Calculated properties

When ScTiN [#187] is calculated with HSE12s, the wavenumber of the lowest-lying optical phonon at the Brillouin zone centre (negative if imaginary) is 102.6 1/cm.